{"formula": "NiSiP₂", "sg": "Ima2", "xc": "MACE-MPA-0 (machine-learned potential)", "cell volume per atom [Å^3/atom]": 16.9}
{"formula": "Cs₃SO₄H", "sg": "P4̄3m", "xc": "GGA-PBEsol", "average ε∞": 2.731, "static refractive index n(0) averaged over directions": 1.653, "optical birefringence (extraordinary minus ordinary)": 0.000}
{"formula": "Ga₂AgLiSe₄", "sg": "I4̄", "xc": "GGA-PBEsol", "conduction-band effective mass [m0]": 0.14}
{"formula": "Ga₂Zn₄Y", "sg": "Cmmm", "case": "at 5 GPa", "xc": "r²SCAN", "cell volume per atom [Å^3/atom]": 16.0}